Crystal	Symmetry	Case	Theory	Remark	Result
the reaction COOH* → CO* + OH* on Hf/N-terminated HfN(100)	-	-	r2SCAN+rVV10//rev-vdW-DF2	the same calculation in rev-vdW-DF2 missed its lab check	intrinsic activation energy of the surface step, from the adsorbed reactant 0.41 eV
clean (100) surface of germanium with p(2×2) ordering of buckled dimers	-	C atom (in C9H17N2Zr; bonded to H, 2 C and Zr; one of 5 alike) of the adsorbed product of the step ZrCp(NMe2)3 → Zr(C5H5)(NMe2)2* + NMe2*, 0.78 nm⁻² coverage	r2SCAN+rVV10	the product may have lower forms	d_C-H 1.08 Å; min. C-C bond distance 1.41 Å; d_max(C–C) 1.42 Å; d_C-Zr 2.53 Å; height above the topmost non-hydrogen atom of the adsorbate-free surface 2.6 Å
gaseous Hf(NH2)F3	-	-	ωB97X-D3(BJ)	-	net dipole moment 2.46 D
polar orthorhombic (Pca21) Hf0.5Zr0.5O2 with Zn on 3.12% of the cation sites and compensating vacancies on 1.56% of the O sites	-	clamped to the polar phase's (001) plane at +2% biaxial strain, in its own lowest orientation, one quasi-random Zr16Hf15ZnO63 cell	LDA	not checked against measurements	theoretical VBM–CBM gap (counting any defect levels) 3.53 eV
bare Mo(110)	-	band of the rock of CH3 bonded to Mo and Si (the 2nd highest in wavenumber of 3 such; 2 modes per cell) at the reacting site after the step SiMe3(NMe2) → SiMe3* + NMe2*, 1.1 nm² cell	PBEsol	such values missed their lab check in r2SCAN+rVV10; the product may have lower forms	intensity-weighted band center in the harmonic approximation 728 cm-1
monoclinic HfO2	P21/c	pair made of La substituting for Hf and H in an interstitial position, charge -2, C1 symmetry, atom: the defect's H, with 2 Hf, 4 O and 1 La as neighbours	r2SCAN	-	highest single-atom vibrational wavenumber with all other atoms frozen 1348 cm-1; ν̃_E (intermediate-stiffness axis, all other atoms fixed) 1225 cm-1; Einstein wavenumber along the softest principal axis (all other atoms fixed) 923 cm-1
near-interface V_Si at Al2O3/4H-SiC(0001)	-	d = 0.8 Å into 4H-SiC at interface 1 (Si face (0001) facing Al2O3), bonds to 3 C + 1 O	TASK	one site in one model; a metastable level in HSE06; the defect moves or rebonds away from this site; includes a wider rearrangement of the stack; not converged with the cell's size; the same calculation in HSE06 missed its lab check	(-2/-3) charge transition level above the VBM of 4H-SiC 0.43 eV
HfZrO4	Pc	Pt substituting for Hf, polar orthorhombic phase, Hf and Zr in alternate (001) planes, charge -4, atom: Pt with 3 O at 2.03 to 2.40 Å, 1 Hf at 2.61 Å and 2 Zr at 2.73 to 2.89 Å, part of the defect	r2SCAN ΔSCF	such values missed their lab check, which had only other elements	ΔE_B(Pt 4f) relative to Pt_Hf (q = -2) -2.02 eV; Pt 4f BE shift due to initial-state effects, relative to the Pt-on-Hf defect at q = -2 -1.75 eV; final-state component of the Pt 4f CLS (vs. Pt_Hf with q = -2) -0.27 eV
the gas-phase ligand exchange TaH2Br3 + SiH4 → TaH3Br2 + SiH3Br	-	-	transition-state theory with Eckart tunneling on ωB97M-V//ωB97X-D3(BJ)	not checked against measurements	log10 rate constant (cm3 molecule-1 s-1, 100 °C, high-P limit) -24.6; log10 rate constant (cm3 molecule-1 s-1, 200 °C, high-P limit) -22.2; log10 rate constant (cm3 molecule-1 s-1, 300 °C, high-P limit) -20.6; log10 rate constant (cm3 molecule-1 s-1, 400 °C, high-P limit) -19.5
reaction of In(OH)2F with H2O to form In(OH)3 and HF in the gas phase	-	-	ωB97X-D3(BJ)	-	reaction entropy ΔS_r (298 K, 1 bar) -11.4 J/(mol K); zero-point energy correction to the reaction enthalpy -2.0 kJ/mol
water-solvated [CrO2(C2O4)(H2O)] complex	-	distorted trigonal bipyramidal, singlet, ligand bound by 2 carboxyl O; ligand, in any protonation state: oxalate	ωB97M-V/SMD//B3LYP-D4 with no outer waters	-	intrinsic atomic orbital (IAO) charge of the Cr atom 1.48 e; intrinsic atomic orbital charge on the oxalate ligand -1.07 e; mean intrinsic atomic orbital (IAO) charge per oxo group -0.33 e; IAO charge on the water ligand 0.25 e; IAO partial charge of the most positively charged hydrogen atom 0.460 e
gas-phase ligand exchange Ru(Me-amd)2(CO)2 + BCl3 → Ru(Me-amd)Cl(CO)2 + BCl2N(C(CH3)(NCH3))(CH3)	-	Me-amd: N,N'-dimethylacetamidinate	ωB97M-V//ωB97X-D3(BJ)	not checked against measurements	298 K enthalpy of the transition structure for elementary step 2 of 2 on the singlet PES relative to infinitely separated reactants -40.7 kJ/mol
Ga-Zn-O in the amorphous phase (Ga:Zn at. ratio 1:2)	-	O atom (bonded to 1 Ga and 2 Zn; to 1 Ga and 3 Zn without the defect; 3.77 Å from the defect) at an O vacancy with one H 3.8 Å away (charge -1; as H on metal; the missing O was bonded to 2 Ga and 1 Zn; the metals nearest to the vacant site are Zn at 1.7 Å, Ga at 1.8 Å, Zn at 2.1 Å, Zn at 2.4 Å and Zn at 2.8 Å)	r2SCAN	such values missed their lab check; a learned potential made the glass; metals trap two of the electrons, and in HSE06 such forms are almost never as stable as charge +1	nuclear quadrupole coupling constant C_Q of ¹⁷O 3.70 MHz; quadrupolar asymmetry 0.51
cubic Mo3Al	Pm-3n	Mn substituting for Al, chemical-potential range limited by precipitation of the pure elements or by vacancies forming spontaneously, without other compounds as competing phases	optB86b-vdW on r2SCAN geometries	not checked against measurements	Mn impurity formation energy in the Mo-rich limit, referenced to bulk Mn 0.46 eV; Mn impurity formation energy in the Al-rich limit, referenced to bulk Mn 1.37 eV
α-quartz SiO2(0001) with 9.7 geminal silanols per nm², after adding 2.8 HF per nm²	-	one impact of a neutral 25 eV Ar atom, incident along the normal, on a line that passes 1.49 Å from H 2.4 Å above the top and 1.65 Å from O 1.6 Å above the top, slab at 0 K, depths below the host's highest atom, negative above it	r2SCAN molecular dynamics	one trajectory, not a mean	depth of the projectile at t = 1.2 fs -4.97 Å; depth of the projectile at t = 7.1 fs -4.32 Å; depth of the projectile at t = 13 fs -3.67 Å; depth of the projectile at t = 18.9 fs -3.03 Å; depth of the projectile at t = 25 fs -2.40 Å; depth of the projectile at t = 31.5 fs -1.79 Å
Ga vacancy near the interface of coherently strained Al0.5Ga0.5N on GaN(0001)	-	1.0 Å into the Al0.5Ga0.5N from interface 2, the N face, (000-1), of GaN against Al0.5Ga0.5N, at a site bonded to 4 N, Fermi level at the VBM of GaN, against α-Ga	HSE06	one site in one model; the defect moves or rebonds away from this site; a hybrid's energy for a metal is a doubtful reference; not checked against measurements	E_f (q = +4) 6.04 eV; E_f (q = +3) 6.00 eV; E_f (q = +2) 6.95 eV
sapphire (Al2O3)	-	pair made of Hf substituting for Al and H in an interstitial position, charge-state-specific ground-state geometry	DD-r2SCAN	the pair may not be bound; not checked against measurements	trace of the relaxation volume tensor for q = +2, E_F at the VBM 16.1 Å^3; relaxation volume ΔV_rel of the +2 charge state, Fermi energy at the conduction band edge 32.2 Å^3; biaxial strain coefficient of the formation energy ((001) plane, tensile strain positive) in charge state +2, Fermi energy at the valence-band maximum -157 meV/%; lowest slope of formation energy vs. tensile strain among defect orientations, uniaxial stress along [100], charge +2, Fermi level at the valence band maximum -83 meV/%; max ∂E_form/∂ε for [100] uniaxial stress, tension positive, maximum taken over orientations, charge state q = +2, ε_F = VBM -9 meV/%
amorphous In-Ga-Zn oxide (In:Ga:Zn = 1:3:6)	-	Zn atom (with a share of the trapped electrons; neighbours O at 1.94, 2.00 and 2.03 Å; nearest metal Zn at 2.45 Å; 1.77 Å from the defect) at an O vacancy (charge 0; the missing O was bonded to 4 Zn; nearest metals Zn at 1.6 Å, Zn at 1.8 Å, Zn at 1.8 Å, Zn at 2.9 Å and Zn at 3.1 Å)	HSE06 ΔSCF on r2SCAN geometries	not checked against measurements; a learned potential made the glass	Zn 2p binding energy relative to the average for zinc in the defect-free film -0.31 eV
intragranular diffusion of Cu in bulk Ru	-	-	rev-vdW-DF2	the same calculation in r2SCAN missed its lab check	ΔE_sub of Cu relative to the most stable Cu state there 0.00 eV; energy of the Cu_Ru–V_Ru pair relative to the most stable Cu state there 2.67 eV
monoclinic ZrO2	P21/c	Ni on Zr's site, net spin 1 μB at charge +1 and 2 μB at charge 0	HSE06	the same atoms are lower as another defect; such energies were too low in their lab check	E_em for electron capture at q = +1 (vertical, if radiative) 3.37 eV
grain boundary diffusion of C along the Σ5 (310)[001] symmetric tilt grain boundary in fcc Cu	-	-	RPBE	the same calculation in r2SCAN missed its lab check	ΔE_sub of C relative to the most stable C state there 0.81 eV; energy of interstitial C above the most favourable C configuration there 0.00 eV
rock salt GaN with Li on 2.08% of the cation sites and Si on 4.17% of the cation sites	-	stress-free, one quasi-random Ga45Si2LiN48 cell	HSE06 on r2SCAN+rVV10 geometries	this method missed its lab check	theoretical VBM–CBM gap (counting any defect levels) 1.98 eV
In-Ga-Zn oxide (amorphous, 3:2:1 metal atomic ratio)	-	Ga atom (bonded to 5 O; 4.00 Å from the defect) at an O vacancy (charge 0; the missing O was bonded to 1 In, 1 Ga and 1 Zn; nearest metals Zn at 2.1 Å, In at 2.3 Å, Ga at 2.5 Å, Ga at 2.6 Å and Zn at 3.2 Å)	r2SCAN	not checked against measurements; a learned potential made the glass; with the core hole its sign may differ	initial-state ΔBE(Ga 1s) vs. the Ga mean in the defect-free film -0.03 eV; initial-state gallium 1s core-electron binding energy minus that of the same atom without the defect -0.04 eV
silicon vacancy near the interface between SiO2 and Si0.75Ge0.25(110) strained to the Si lattice	-	8.7 Å from interface 1 on the Si0.75Ge0.25 side, at a site with 3 Ge and 1 Si nearest neighbours	HSE06	one site in one model; one charge is only metastable; not converged with the cell's size; this method missed its lab check	E_T,vert(+1→0) − E_V(Si0.75Ge0.25) 0.19 eV; reorganisation energy released in charge state 0 after vertical charge transition from +1 0.38 eV; E_T,vert(0→+1) − E_V(Si0.75Ge0.25) -0.42 eV; reorganisation energy released in charge state +1 after vertical charge transition from 0 0.22 eV; mass-weighted structural difference between the equilibrium geometries in charge states +1 and 0 9.8 amu^½ Å
4H-SiC	-	pair made of Mg substituting for Si and Ti substituting for Si, 4H polytype, charge -1, spin 1/2, on the quasi-cubic site of Si and the quasi-cubic site of Si, about C1 symmetry, nucleus: Ti with 4 C at 1.92 to 2.03 Å, part of the defect, 4.97 Å from the atom with the most spin	PBEsol on HSE06 geometries	transition-metal guests' couplings missed their lab check; the orbital term is left out, and may be large	dipolar hyperfine constant T for ⁴⁷Ti (A∥ = a_iso + 2T) 0.67 MHz
step in which adsorbed AlH(CH3)2Cl and adsorbed NiCl react to give adsorbed Al(CH3)2Cl and adsorbed NiHCl on Al-terminated Ni2Al3(10-11)	-	-	rev-vdW-DF2	this method puts whole depositions too far uphill	reaction energy with each species adsorbed separately -0.01 eV
one Hf atom on free-standing monolayer 1H-MoSe2 with O in place of one Se of the upper face	-	-	RPBE on r2SCAN+rVV10 geometries	not checked against measurements; from below, a trap on the path costs more to leave; the highest hop lies on one face, not in the crossing; leaving the opening costs more; this method shows no barrier at that structure	through-layer migration barrier for an atom landing on the lower face, relative to its landing site -0.05 eV
amorphous In-Zn oxide (In:Zn = 1:5)	-	Zn atom (bonded to 4 O; 2.44 Å from the defect) at an O vacancy holding two H (charge 0; as two H on metals; the missing O was bonded to 4 Zn; nearest metals Zn at 1.9 Å, Zn at 1.9 Å, Zn at 2.3 Å, Zn at 2.4 Å and Zn at 3.1 Å)	r2SCAN	not checked against measurements; a learned potential made the glass; with the core hole its sign may differ	initial-state ΔBE(Zn 1s) vs. the Zn mean in the defect-free film 0.10 eV; initial-state zinc 1s core-electron binding energy minus that of the same atom without the defect -0.01 eV
beta-Ga2O3	-	pair made of Be substituting for Ga and Mg substituting for Ga, charge-state-specific ground-state geometry	r2SCAN	the supercell may bias an open shell's anisotropy; not checked against measurements	biaxial strain coefficient of the formation energy ((001) plane, tensile strain positive) in charge state -1, Fermi energy at the valence-band maximum 4 meV/%; formation energy strain slope, uniaxial tension ∥ [100], q = -1, E_F − E_VBM = 0 -27 meV/%
CHCCCH on Ir(100)	-	-	rev-vdW-DF2	-	nearest surface Ir distance from adsorbate C 2.12 Å; intra-adsorbate C–H bond length 1.10 Å; maximum C-C bond length within the adsorbate 1.43 Å
NbN	P-6m2	Cr migration by the vacancy mechanism, on Nb's site, paired with a vacancy of Nb	PBEsol on r2SCAN geometries	the same calculation in r2SCAN missed its lab check	diffusion activation energy at constant vacancy concentration 2.99 eV
interstitially incorporated Ge in amorphous Zr2Al2O7	-	charge state +2, E_F at midgap, averaged over the lowest-energy site of each cell	PBEsol on r2SCAN geometries	not checked against measurements; a learned potential made the glass	dissolution energy relative to bulk Ge 0.74 eV; E_sol vs. isolated Ge atom -3.41 eV